pristine Cu(110), reaction Hf(NMe2)4 → Hf(NMe2)3* + NMe2* (Hf(NMe2)4 = tetrakis(dimethylamido)hafnium) at a full inhibitor layer of aniline (bound by aniline → C6H6N* + ½ H2; 3.7 per nm²), less one molecule per cell,, 1.08 nm² supercell by r2SCAN+rVV10 → reacting Hf-N distance at the transition state 3.76 Å, reacting N-Cu distance at the transition state 1.88 Å
unpassivated (010)-oriented NiSi (Pnma axes, with b the smallest lattice constant), reaction Hf(NMe2)4 → Hf(NMe2)3* + NMe2* (Hf(NMe2)4 = tetrakis(dimethylamido)hafnium) at a full inhibitor layer of aniline (bound by aniline → C6H6N* + H*; 2.7 per nm²), less one molecule per cell,, 1.13 nm² supercell by r2SCAN+rVV10 (remark: an unconfirmed saddle; the slab has a lower form) → reacting Hf-N distance at the transition state 2.21 Å, reacting Hf-Si distance at the transition state 3.36 Å, reacting N-Si distance at the transition state 2.51 Å